Calculated properties

Within r²SCAN, AlF3 in P6/mmm is found to have a density ρ of 2.95 g cm⁻³, a formation energy ΔE<sub>cp</sub> relative to the most competing phases of 14 meV atom⁻¹ and a cohesive energy per atom of 5.41 eV per atom. In experiments on AlF3 (R-3c), the density is 3.07 g/cm³ (288 to 298 K) and the cohesive energy is 2067.5 kJ/mol, or 5.3571 eV per atom (298.15 K, enthalpy of atomisation at 298 K).

Within the study of a defect (r²SCAN, against HSE06's band edges), H<sub>i</sub> in Ca<sub>2</sub>Y<sub>4</sub>O<sub>4</sub>TeF<sub>6</sub> in I4/mmm is found to have a ΔH<sub>f</sub> of the defect at E<sub>F</sub> = E<sub>VBM</sub> + E<sub>g</sub>/2 in its most favorable growth limit of 1.53 eV.

CaMn<sub>2</sub>P<sub>2</sub> in P-3m1 was studied in r²SCAN, where its bulk modulus B equals 65 GPa.

V<sub>N</sub><sup>0</sup> in Zr<sub>2</sub>ZnN in P6<sub>3</sub>/mmc was studied in r²SCAN, where its total magnetic moment difference (cell with one vacancy minus perfect cell) equals 0.00 μ_B.

a Zn<sub>3</sub>N<sub>2</sub>(100) slab in Ia-3 was studied in r²SCAN, where its specific surface energy equals 1.2 J/m2.

Within r²SCAN+rVV10, HfZr<sub>3</sub>TiTcSe<sub>12</sub> in P1 is found to have an energy advantage of parallel spin alignment over the best alternative arrangement of -29 meV per magnetic atom.

Pb<sub>2</sub>Ge(SeO<sub>3</sub>)<sub>4</sub> in P2<sub>1</sub>/c was studied in G0W0 with spin-orbit coupling, where its calculated VBM–CBM gap equals 5.2 eV. Measurements on Pb2Ge(SeO3)4 (monoclinic) find a band gap of 4.1 eV.

Within r²SCAN, Tm<sub>5</sub>SiS<sub>5</sub> in C2/m (remark: 4f moments left out) is found to have a net magnetic moment μ of 0.0 μB per atom.

an ordered InAs<sub>0.25</sub>P<sub>0.75</sub>(331) slab in P-43m was studied in r²SCAN+rVV10 (remark: may be polar), where its specific surface energy equals 1.0 J/m2.

Li<sub>2</sub>Cu<sub>2</sub>Mg<sub>2</sub>PH<sub>4</sub>Br<sub>9</sub> in P1 was studied in r²SCAN, where its density ρ equals 3.30 g cm⁻³, its formation energy ΔE<sub>cp</sub> relative to the most competing phases equals 32 meV atom⁻¹ and its cohesive energy per atom equals 2.93 eV per atom.

Ba7Nb28O43 in P2/m was studied in r²SCAN (remark: the magnetic order is undecided), where its net magnetic moment μ equals 0.0 μB per atom.

Hf6N2Po in C2221 was studied in r²SCAN, where its V/N equals 18 A^3/atom.

Ag<sub>2</sub>CdSiSe<sub>3</sub>S in Cm was studied in r²SCAN+rVV10, where its bulk modulus B equals 55 GPa.

Within r²SCAN+rVV10, the (010) surface of Cs2PbSe2 in P21/c is found to have a specific surface energy of 0.2 J/m2.

Within r²SCAN+rVV10, ZnAl2SnSb4 in I-4 is found to have a V/N of 30 A^3/atom.

Within r²SCANh, CuZn<sub>10</sub>GaS<sub>12</sub> in Cm is found to have a net magnetic moment μ of 0.0 μB per atom.

Within r²SCAN+rVV10, a neutral Te vacancy in Tm5Te8 in R-3m (Te-rich) is found to have an E<sub>f</sub> of 0.8 eV.

Y(NH2)3 in R-3 was studied in r²SCAN+U ΔSCF, scaled to measurement, where its estimated energy of the first Ce³⁺ 4f–5d absorption band equals 3.10 eV.

Sc<sub>8</sub>InS<sub>4</sub> in I4/m was studied in r²SCAN, where its enthalpy of formation equals -1.3 eV per atom.

The (102) surface of HgZn3Te4 in I-42m was studied in the study of adsorption in HSE06+D4 (starting from r²SCAN+rVV10's structures), where its adsorption energy ΔE_O calculated with HSE06+D4 equals 1.90 eV, its adsorption energy ΔE_S calculated with HSE06+D4 equals 0.48 eV and its E<sub>ads</sub>(O) − E<sub>ads</sub>(S) (HSE06+D4) equals 1.42 eV.

Within r²SCAN+rVV10, ZnMnF<sub>6</sub> in R-3 is found to have a V/N of 11 A^3/atom.

Ca3MgCdSb2Te2 in R3m was studied in G0W0 from r²SCAN (with r²SCAN's spin-orbit coupling added), where its calculated spin-orbit-corrected G0W0 minimum direct gap equals 1.88 eV and its calculated G₀W₀+SOC gap difference E<sub>g</sub>(direct) − E<sub>g</sub>(fundamental) equals 0.06 eV.

a La<sub>2</sub>Al<sub>2</sub>O(110) slab in Fd-3m was studied in r²SCAN, where its specific surface energy equals 1.0 J/m2.

The (205) surface of Cu(NO3)2 in P41212 was studied in r²SCAN+U+rVV10 (remark: may be polar), where its specific surface energy equals 0.1 J/m2.